Calculated properties

Formula  Method  Remark  Result
Cmmm Nb5B6(010) on P-6m2 WC(10-10)  r2SCAN+rVV10  -  work of separation 5.27 J/m2; shortest nearest-neighbor distance across the interface 2.03 angstrom; Φ(Nb5B6) − Φ(WC) -1.36 eV
P4/nmm BiOI(001)/P4/nmm Bi2OS2(001) junction  r2SCAN+rVV10  -  work of separation 0.320 J/m2; shortest nearest-neighbor distance across the interface 3.70 angstrom; potential step due to the interface dipole -0.239 eV
Fm-3m SrS(100)/F-43m GaAs(110) junction  r2SCAN+rVV10  -  work of separation 0.340 J/m2; shortest nearest-neighbor distance across the interface 2.38 angstrom; potential step due to the interface dipole -1.21 eV
P63mc CdBr2(0001) [4H polytype]/F-43m AlP(111)A junction  r2SCAN+rVV10  -  work of separation 0.299 J/m2; shortest nearest-neighbor distance across the interface 3.08 angstrom; potential step due to the interface dipole -0.713 eV
P-3m1 CaZn2As2(0001)/P21 HfZrO4(001) [ferroelectric hafnia (100)] junction  r2SCAN+rVV10  -  work of separation 0.819 J/m2; shortest nearest-neighbor distance across the interface 2.01 angstrom; potential step due to the interface dipole 0.477 eV
P63/mmc Ti(0001)/I41/amd BaCu2O2(100) junction  r2SCAN+rVV10  this method failed a lab check: work of separation  work of separation 2.89 J/m2
P63mc AlN(10-10)/P4/nmm LaCuOSe(101) junction  r2SCAN+rVV10  -  work of separation 1.16 J/m2; shortest nearest-neighbor distance across the interface 1.75 angstrom; potential step due to the interface dipole 1.51 eV
Cr(110)/ε-TaN-structured TaN(11−20) interface  r2SCAN+rVV10  -  work of separation 3.37 J/m2; adhesion energy W_ad (capped at twice the metal's surface energy) 3.37 J/m2; θ_c 85.7 °; interface spacing 1.69 angstrom